Computed values

Mo3SSe3Te2 [Cm], sheet, N = 2 layers by HSE06@PBE (remark: doubtful) → valence band maximum below the vacuum level 5.21 eV
Al2NP(11-20) surface [P3m1], 8.7 Å thick film by DFT-HSE06 → electron affinity 3.59 eV
NbMo5 [Cmmm], (010) surface, 6.7 Å film by DFT-PBE (remark: doubtful: it includes the strain energy of another functional's geometry) → γ_surf 2.99 J/m²
cubic perovskite CsCdF3 [Pm-3m], neutral Cd vacancy, 40-atom cell, from the pure elements by DFT-PBEsol (remark: doubtful: it includes the strain energy of another functional's geometry) → ΔE_f 6.66 eV
rhombohedral iron trifluoride [R-3c] by WC (remark: not the ground state) → largest atomic spin magnetic moment 4.177 μ_B; vs lab value: ordered moment 4.45 μB (rhombohedral, for Fe, neutron diffraction)
Ni2GeSi [Pmc21] by optB86b-vdW → near-Fermi-level density of states (DOS, window half-width ≈ 0.2 eV) 0.276 states/eV per atom
Ni3Sn-type CdMg3, neutral C interstitial (C_i), Cd-rich limit, 24-atom supercell by PET-OMAD-S (machine-learned potential) → ΔE_f 1.02 eV
CdSeTeZn [P3m1] by DFT-PBE → unit-cell parameter a 4.372 Å, unit-cell edge length c 7.168 Å